With GGA-PBE, we obtain for KAu₂Tl (Fm-3m, No. 225) a formation energy per atom of -0.1 eV atom⁻¹. Calculations on MnReCl₆ (P312, No. 149) with r2SCAN+U yield a magnetization M of 0.0 μB/atom. With r2SCAN+rVV10, we obtain for Nd2Th2Si3S (P4/mmm) an atomic volume of 27 Å^3/atom. Calculations on GdWB3 (P21/m) with r²SCAN yield a magnetization M of 0.0 μB/atom. Calculations on 1T-PtSe2 (P-3m1) with r2SCAN+D4 yield a mass per unit volume of 9.06 g/cm3, a formation energy ΔEcp relative to the most competing phases of -108 meV per atom and a DOS at the Fermi level of 0.03 per eV per atom. In the lab, it shows a density of 9.53 g/cm³. With r²SCAN, we obtain for CsAu₂F₇ (C2/c, No. 15) a mass per unit volume of 5.94 g/cm3, a formation energy ΔEcp relative to the most competing phases of 7 meV per atom and a cohesive energy (E_coh) of 3.01 eV atom⁻¹. With r²SCAN, we obtain for Fe₂AsS₃ (P2₁, No. 4) a max. atomic moment of 1.21 Bohr magnetons, a magnetisation μ0M of 0.14 T and a min(E_non-FM) − EFM of 2 meV per magnetic atom. With r²SCAN, we obtain for HfFe₆Be₆ (C2/m, No. 12) an atomic volume of 11 Å^3/atom.